formula  symmetry  theory  remark  result
rhombohedral CuSiSbS  R3m  MACE-MPA-0+D3(BJ) (machine-learned potential)  -  single-crystal elastic constant C44 19.29 GPa; Poisson's ratio νH in the Hill approximation 0.324; longitudinal wave speed cL in a polycrystal 4.488 km/s; transverse elastic wave velocity in the polycrystal 2.288 km/s; Debye temperature ΘD from the average sound velocity 275.4 K
hexagonal Zr3NbSe8 (zirconium niobium selenide)  P-6m2  GFN1-xTB (tight binding)  doubtful: it relaxed to a cell whose proportions differ from the given one's by over 8%; without LO-TO splitting  top zone-centre optical mode 230 cm⁻¹